α-cristobalite SiO2(101) with 4.9 single silanols per nm², band of the O-H stretch of weakly hydrogen-bonded OH bonded to Si (the higher in wavenumber of 2 such; 4 modes per cell) at the reacting site after the step O-MoOCl3* + H2O → O-MoOCl2(OH)* + HCl (earlier: MoOCl4 binds at O-H and loses Cl as HCl), 1.6 nm² cell by GGA-PBEsol (remark: the product may have lower forms) => average interatomic distance in the bonds that stretch 0.982 Å